Computed values

Formula & System & Theory & Remark & Result \\
\hline
borosilicate glass (BSG) with 4 B atoms per 15 Si atoms (Si$_{30}$B$_{8}$O$_{72}$ cell) & one triplet O2 molecule & rev-vdW-DF2 on r2SCAN+rVV10 geometries & not checked against measurements; the glass is a bond-switching model; the search can miss sites where the gas takes an electron or reacts & incorporation energy at the lowest-energy site (relative to the isolated gas species, negative if bound, median of 5 supercells) -0.27 eV \\
amorphous phase of ZrSiO$_{4}$ & one N2 molecule & rev-vdW-DF2 on r2SCAN+rVV10 geometries & not checked against measurements; a learned potential made the glass & incorporation energy at the lowest-energy site (relative to the isolated gas species, negative if bound, median of 5 supercells) 0.30 eV \\
amorphous phase of MgAl$_{2}$O$_{4}$ & one triplet O2 molecule & r2SCAN+rVV10 & not checked against measurements; a learned potential made the glass; the search can miss sites where the gas takes an electron or reacts; in some cells the gas is partly an ion, which semilocal DFT favours & incorporation energy at the lowest-energy site (relative to the isolated gas species, negative if bound, median of 5 supercells) 0.63 eV; E$_{sol}$ + ΔZPE (lowest-energy site, free-gas reference, negative if bound, median of 5 cells) 0.67 eV \\